Crystal & Space group & Method & Remark & Bulk over shear modulus & Longitudinal sound speed [km/s] & Transverse sound speed [km/s] & Mean sound speed [km/s] & Debye temperature [K] & Minimum lattice thermal conductivity [W/(m K)] \\
\hline
Rb$_{3}$ZnH$_{5}$ & I4/mcm & r²SCAN & - & 1.48 & 3.14 & 1.87 & 2.07 & 228 & 0.52 \\
CaPdBN & P4/nmm & r²SCAN & metallic, and in good metals electrons carry most of the heat & 1.96 & 6.38 & 3.52 & 3.92 & 491 & 1.3 \\